DFT results

When K2HfSe3 (C2/m, No. 12) is calculated with r²SCAN+rVV10, the calculated density is 4.92 g cm⁻³, the decomposition energy (negative if stable) is -54 meV per atom and the cohesive energy of the solid is 4.35 eV atom⁻¹.

We ran vdW-DF-cx on Hf3Se5 (P31m, No. 157) and found that its calculated density is 7.36 g cm⁻³, its decomposition energy (negative if stable) is 274 meV per atom and its DOS(E_F) is 0.43 per eV per atom.

When RbCu3S2 (C2/m, No. 12) is calculated with r2SCAN, the calculated density is 5.06 g cm⁻³, the decomposition energy (negative if stable) is 39 meV per atom and the cohesive energy of the solid is 3.62 eV atom⁻¹.

We ran r²SCAN+rVV10 on Rb2HfSe3 (C2/c, No. 15) and found that its calculated density is 4.84 g cm⁻³, its decomposition energy (negative if stable) is -56 meV per atom and its cohesive energy of the solid is 4.31 eV atom⁻¹.

When BaGa2As2 (P21/c) is calculated with r2SCAN, the calculated density is 5.44 g cm⁻³, the decomposition energy (negative if stable) is -29 meV per atom and the cohesive energy of the solid is 3.49 eV atom⁻¹. Measurements on BaGa2As2 (phase not stated) find a density of 5.53 g/cm³ (200 K, calculated from X-ray cell).

When BiBO3 (P21/c) is calculated with r2SCAN, the calculated density is 6.77 g cm⁻³, the decomposition energy (negative if stable) is 0 meV per atom and the cohesive energy of the solid is 5.38 eV atom⁻¹.

When C5H9O2N (P21/c) is calculated with r²SCAN+rVV10, the calculated density is 1.48 g cm⁻³, the decomposition energy (negative if stable) is 112 meV per atom and the cohesive energy of the solid is 4.51 eV atom⁻¹.

When ordered Hf2.5Zr0.5N2 (C2/m, No. 12) is calculated with r²SCAN+rVV10, the calculated density is 12.43 g cm⁻³, the decomposition energy (negative if stable) is 77 meV per atom, the cohesive energy of the solid is 7.46 eV atom⁻¹ and the DOS(E_F) is 0.42 per eV per atom.